| compound | symmetry | functional | calculated minimum vertical band gap [eV] |
|---|---|---|---|
| Sc3InY2N6 | Pmmm | DFT-HSE06 | 1.519 |